Simulation summary

cubic BaZrO3 (Pm-3m), under biaxial strain of +0.8% in the (110) plane by PBE -> softest optical mode frequency at q = 0 (negative if unstable) 75.02 cm-1, relative permittivity εr (electronic contribution, averaged over directions) 4.872, direction-averaged n(0) 2.207 [experimental value: unstrained BaZrO3 (Pm-3m): electronic permittivity = 4]
CuAu-ordered GaAs0.5P0.5, under biaxial strain of +3% in the (001) plane, other dimensions fixed by SevenNet-l3i5 (machine-learned potential) -> strain energy 18.06 meV/atom, average in-plane normal stress (+ tensile, − compressive) 4.084 GPa
trigonal Ge3Pb2C3 (P3m1) by PBE -> volumetric mass density 7.889 g/cm3, mean NN distance 2.098 angstrom, length of lattice vector a 3.298 angstrom, c-axis length 14.93 angstrom, average distance from the Pb site to its first coordination shell 2.380 angstrom
monoclinic TiHf2NbO8 (P2), uniaxial strain ∥ [010]: +1.5% by PBEsol -> average volume per atom 13.0 Å^3/atom